Relaxed structures from a DFT study of Li on Al's site next to Sc on Al's site in AlN (P63mc)

They can include metastable forms, forms that only their symmetry keeps from distorting, and reference structures, such as a clean host or a free molecule. Many lattices were held, and may come from another functional. Learned potentials proposed many of the starting structures, and made any amorphous part.

A supercell with the defect (78 Al, 1 Li, 80 N and 1 Sc atoms, charge -1, net moment 1 μB), relaxed in HSE06:
160
Lattice="-12.4285 0 0 6.2142 -5.3817 9.9579 -1.5536 13.4542 0" pbc="T T T"
Al -1.561 4.489 0
Al -12.423 7.161 0
Al -9.315 7.162 0.002
Al -3.122 7.156 0.001
Al -6.227 12.562 0
N -1.716 -0.797 1.849
N -1.554 9.663 1.847
N -7.713 -0.889 1.9
N -4.684 -0.887 1.901
N -9.278 1.848 1.903
N -6.211 1.804 1.901
N -3.132 1.831 1.898
N -0.012 1.808 1.908
N -10.867 4.476 1.905
N -7.751 4.504 1.902
N -4.674 4.487 1.901
N -1.562 4.485 1.901
N -3.131 7.132 1.901
N 0.018 7.129 1.902
N -9.314 7.161 1.906
N -6.213 7.179 1.899
N -10.867 9.843 1.911
N -7.765 9.862 1.905
N -4.657 9.868 1.9
N -10.676 -0.78 2.053
Sc -1.565 11.649 2.282
Al -7.758 0.901 2.483
Al -4.665 0.905 2.486
Al -1.588 0.941 2.485
Al -10.837 1.013 2.479
Al -9.296 3.616 2.494
Al -6.216 3.59 2.496
Al -3.12 3.606 2.493
Al -0.006 3.601 2.487
Al -10.861 6.262 2.497
Al -7.757 6.286 2.503
Al -4.679 6.268 2.502
Al -1.557 6.273 2.489
Al -3.126 8.915 2.486
Al 0.018 8.914 2.485
Al -9.311 8.952 2.493
Al -6.211 8.967 2.495
Al -10.763 11.633 2.482
Al -7.753 11.657 2.493
Al -4.704 11.671 2.487
N -9.305 -1.8 4.388
N -6.208 -1.797 4.394
N -3.111 -1.794 4.388
N 0.004 -1.792 4.413
N -7.764 0.897 4.389
N -4.66 0.898 4.391
N -1.56 0.907 4.388
N 1.557 0.916 4.387
N -9.312 3.599 4.399
N -6.217 3.59 4.398
N -3.111 3.595 4.393
N -0.002 3.596 4.39
N -7.761 6.283 4.403
N -4.671 6.28 4.402
N -1.557 6.279 4.389
N 1.561 6.278 4.399
N -9.316 8.962 4.395
N -6.212 8.963 4.396
N -3.111 8.963 4.385
N 0.003 8.961 4.386
Al -7.757 -0.896 4.983
Al -4.659 -0.898 4.986
Al -1.553 -0.895 4.972
Al 1.56 -0.894 4.961
Al -9.31 1.801 4.978
Al -6.213 1.794 4.981
Al -3.112 1.8 4.983
Al -0.006 1.8 4.975
Al -7.762 4.495 5.005
Al -4.664 4.488 4.992
Al -1.558 4.488 4.984
Al 1.554 4.485 4.983
Al -9.313 7.171 5.002
Al -6.217 7.176 5.026
Al -3.113 7.173 4.988
Al -0.002 7.171 4.981
Al -7.762 9.863 4.987
Al -4.66 9.864 4.983
Al -1.554 9.862 4.972
Al 1.555 9.857 4.975
N -6.216 -3.586 6.874
N -3.101 -3.587 6.873
N 0.001 -3.593 6.874
N 3.103 -3.587 6.872
N -7.766 -0.898 6.879
N -4.659 -0.9 6.883
N -1.555 -0.893 6.873
N 1.559 -0.894 6.866
N -6.213 1.786 6.877
N -3.108 1.793 6.88
N -0.001 1.795 6.874
N 3.108 1.789 6.872
N -7.767 4.485 6.904
N -4.66 4.478 6.878
N -1.557 4.483 6.882
N 1.549 4.48 6.877
N -9.32 7.173 6.901
N -6.223 7.172 6.928
N -3.107 7.177 6.876
N -0.005 7.175 6.873
Al -6.212 -1.798 7.479
Al -3.103 -1.797 7.475
Al 0.001 -1.794 7.45
Al 3.106 -1.792 7.463
Al -7.767 0.896 7.47
Al -4.658 0.893 7.473
Al -1.554 0.897 7.467
Al 1.552 0.895 7.462
Al -6.207 3.583 7.471
Al -3.111 3.588 7.482
Al -0.004 3.589 7.472
Al 3.101 3.582 7.468
Al -4.656 6.274 7.524
Al -1.56 6.281 7.477
Al 1.545 6.277 7.468
Al -6.212 8.98 7.522
Al -3.11 8.967 7.474
Al -0.002 8.968 7.467
Al 3.11 8.977 7.467
Al -7.772 6.276 7.573
N -1.546 -4.48 9.372
N 1.552 -4.478 9.368
N 4.648 -4.458 9.357
N -4.657 -4.347 9.365
N -6.23 -1.77 9.376
N -3.086 -1.767 9.37
N 0.002 -1.793 9.358
N 3.099 -1.783 9.364
N -4.655 0.887 9.37
N -1.545 0.898 9.366
N 1.542 0.887 9.361
N 4.655 0.898 9.37
N 3.073 3.545 9.355
N -6.201 3.56 9.36
N -3.096 3.559 9.378
N -0.004 3.586 9.37
N -4.552 6.21 9.365
N -1.539 6.279 9.369
N 1.51 6.275 9.354
N 4.541 6.207 9.459
Li -6.195 7.188 9.733
Al -6.203 -3.586 9.95
Al 4.646 4.424 9.92
Al 1.552 4.487 9.949
Al -3.114 7.165 9.95
Al 3.055 7.194 9.92
Al -3.112 -3.58 9.95
Al -0.004 -3.585 9.955
Al 3.101 -3.576 9.955
Al -4.656 -0.908 9.955
Al -1.542 -0.89 9.956
Al 1.545 -0.899 9.955
Al 0 1.796 9.956
Al -4.655 4.489 9.952
Al -1.56 4.487 9.955
